[r²SCAN+rVV10] tetragonal CsPb2Cl5: √⟨u²⟩ per Cartesian component for Cs at 298 K = 0.152 Å, √⟨u²⟩ per Cartesian component for Pb at 298 K = 0.148 Å, √⟨u²⟩ per Cartesian component for Cl at 298 K = 0.147 Å
[r²SCAN] Pt2SeS [P-4m2]: √⟨u²⟩ per Cartesian component for Pt at 298 K = 0.078 Å, √⟨u²⟩ per Cartesian component for Se at 298 K = 0.074 Å, √⟨u²⟩ per Cartesian component for S at 298 K = 0.075 Å
[r²SCAN] HgBeSe2 [Pna2_1]: √⟨u²⟩ per Cartesian component for Hg at 298 K = 0.143 Å, √⟨u²⟩ per Cartesian component for Be at 298 K = 0.108 Å, √⟨u²⟩ per Cartesian component for Se at 298 K = 0.100 Å
[r²SCAN] lithium dihydrogen arsenate [Pna2_1]: √⟨u²⟩ per Cartesian component for Li at 298 K = 0.126 Å, √⟨u²⟩ per Cartesian component for H at 298 K = 0.166 Å, √⟨u²⟩ per Cartesian component for As at 298 K = 0.106 Å, √⟨u²⟩ per Cartesian component for O at 298 K = 0.136 Å
[r²SCAN+rVV10] BaSr2CaSb2O [I4mm]: √⟨u²⟩ per Cartesian component for Ba at 298 K = 0.108 Å, √⟨u²⟩ per Cartesian component for Sr at 298 K = 0.100 Å, √⟨u²⟩ per Cartesian component for Ca at 298 K = 0.127 Å, √⟨u²⟩ per Cartesian component for Sb at 298 K = 0.101 Å, √⟨u²⟩ per Cartesian component for O at 298 K = 0.102 Å
[r²SCAN+U] trirutile Cr2TeO6: √⟨u²⟩ per Cartesian component for Cr at 298 K = 0.052 Å, √⟨u²⟩ per Cartesian component for Te at 298 K = 0.046 Å, √⟨u²⟩ per Cartesian component for O at 298 K = 0.068 Å
[r²SCAN+U] SrNiP2O7 [P21/c]: √⟨u²⟩ per Cartesian component for Sr at 298 K = 0.088 Å, √⟨u²⟩ per Cartesian component for Ni at 298 K = 0.078 Å, √⟨u²⟩ per Cartesian component for P at 298 K = 0.070 Å, √⟨u²⟩ per Cartesian component for O at 298 K = 0.095 Å
[r²SCAN+rVV10] barium thioaluminate [I422]: √⟨u²⟩ per Cartesian component for Ba at 298 K = 0.114 Å, √⟨u²⟩ per Cartesian component for Al at 298 K = 0.102 Å, √⟨u²⟩ per Cartesian component for S at 298 K = 0.108 Å
[r²SCAN+U] double perovskite Sr2CoTeO6: √⟨u²⟩ per Cartesian component for Sr at 298 K = 0.085 Å, √⟨u²⟩ per Cartesian component for Co at 298 K = 0.070 Å, √⟨u²⟩ per Cartesian component for Te at 298 K = 0.055 Å, √⟨u²⟩ per Cartesian component for O at 298 K = 0.094 Å
[r²SCAN+rVV10] BiPdTe [P213]: √⟨u²⟩ per Cartesian component for Bi at 298 K = 0.093 Å, √⟨u²⟩ per Cartesian component for Pd at 298 K = 0.090 Å, √⟨u²⟩ per Cartesian component for Te at 298 K = 0.092 Å
[r²SCAN] Sr2Ga2SiO7 [P2_1]: √⟨u²⟩ per Cartesian component for Sr at 298 K = 0.088 Å, √⟨u²⟩ per Cartesian component for Ga at 298 K = 0.073 Å, √⟨u²⟩ per Cartesian component for Si at 298 K = 0.070 Å, √⟨u²⟩ per Cartesian component for O at 298 K = 0.094 Å
[r²SCAN] RbGaH2AsO4F3 [C2/c]: √⟨u²⟩ per Cartesian component for Rb at 298 K = 0.164 Å, √⟨u²⟩ per Cartesian component for Ga at 298 K = 0.099 Å, √⟨u²⟩ per Cartesian component for H at 298 K = 0.191 Å, √⟨u²⟩ per Cartesian component for As at 298 K = 0.113 Å, √⟨u²⟩ per Cartesian component for O at 298 K = 0.154 Å, √⟨u²⟩ per Cartesian component for F at 298 K = 0.134 Å
[r²SCAN] BiSiF7 [P2_1]: √⟨u²⟩ per Cartesian component for Bi at 298 K = 0.081 Å, √⟨u²⟩ per Cartesian component for Si at 298 K = 0.078 Å, √⟨u²⟩ per Cartesian component for F at 298 K = 0.124 Å
[r²SCAN+rVV10] InSiS3 [P-31m]: √⟨u²⟩ per Cartesian component for In at 298 K = 0.117 Å, √⟨u²⟩ per Cartesian component for Si at 298 K = 0.101 Å, √⟨u²⟩ per Cartesian component for S at 298 K = 0.109 Å
[r²SCAN] defect chalcopyrite mercury thiogallate [I-4]: √⟨u²⟩ per Cartesian component for Hg at 298 K = 0.141 Å, √⟨u²⟩ per Cartesian component for Ga at 298 K = 0.104 Å, √⟨u²⟩ per Cartesian component for S at 298 K = 0.108 Å
[r²SCAN+rVV10] Pb2PdBr6 [P2_1/c]: √⟨u²⟩ per Cartesian component for Pb at 298 K = 0.160 Å, √⟨u²⟩ per Cartesian component for Pd at 298 K = 0.123 Å, √⟨u²⟩ per Cartesian component for Br at 298 K = 0.150 Å
[r²SCAN] TlAs2O6 [P-31m]: √⟨u²⟩ per Cartesian component for Tl at 298 K = 0.116 Å, √⟨u²⟩ per Cartesian component for As at 298 K = 0.067 Å, √⟨u²⟩ per Cartesian component for O at 298 K = 0.081 Å
[r²SCAN] sodium orthogermanate [P-1]: √⟨u²⟩ per Cartesian component for Na at 298 K = 0.112 Å, √⟨u²⟩ per Cartesian component for Ge at 298 K = 0.077 Å, √⟨u²⟩ per Cartesian component for O at 298 K = 0.102 Å
[r²SCAN] Ba3CuPtO6 [C2/c]: √⟨u²⟩ per Cartesian component for Ba at 298 K = 0.082 Å, √⟨u²⟩ per Cartesian component for Cu at 298 K = 0.079 Å, √⟨u²⟩ per Cartesian component for Pt at 298 K = 0.060 Å, √⟨u²⟩ per Cartesian component for O at 298 K = 0.088 Å
[r²SCAN+rVV10] YAsS4 [P-1]: √⟨u²⟩ per Cartesian component for Y at 298 K = 0.121 Å, √⟨u²⟩ per Cartesian component for As at 298 K = 0.115 Å, √⟨u²⟩ per Cartesian component for S at 298 K = 0.130 Å
[r²SCAN+U] InCrO4 [Cmcm]: √⟨u²⟩ per Cartesian component for In at 298 K = 0.081 Å, √⟨u²⟩ per Cartesian component for Cr at 298 K = 0.076 Å, √⟨u²⟩ per Cartesian component for O at 298 K = 0.096 Å
[r²SCAN+rVV10] Tl3AsS4 [Pnma]: √⟨u²⟩ per Cartesian component for Tl at 298 K = 0.182 Å, √⟨u²⟩ per Cartesian component for As at 298 K = 0.131 Å, √⟨u²⟩ per Cartesian component for S at 298 K = 0.159 Å
[r²SCAN+rVV10] SrYCuTe2Se [Cmcm]: √⟨u²⟩ per Cartesian component for Sr at 298 K = 0.113 Å, √⟨u²⟩ per Cartesian component for Y at 298 K = 0.093 Å, √⟨u²⟩ per Cartesian component for Cu at 298 K = 0.131 Å, √⟨u²⟩ per Cartesian component for Te at 298 K = 0.095 Å, √⟨u²⟩ per Cartesian component for Se at 298 K = 0.092 Å
[r²SCAN+U+rVV10] K2Mn3Cl8 [C2/m]: √⟨u²⟩ per Cartesian component for K at 298 K = 0.164 Å, √⟨u²⟩ per Cartesian component for Mn at 298 K = 0.141 Å, √⟨u²⟩ per Cartesian component for Cl at 298 K = 0.152 Å